Computed values

1. amorphous InGaZnO4 of low density (5.53 g/cm³), In atom (neighbours O at 2.09, 2.11, 2.17, 2.18, 2.21 and 2.47 Å; nearest metal Zn at 2.77 Å), defect-free, quenched sample 2: r²SCAN ΔSCF (remark: not checked against measurements; a learned potential made the glass) In 3d BE shift vs. mean In BE of the defect-free film 0.18 eV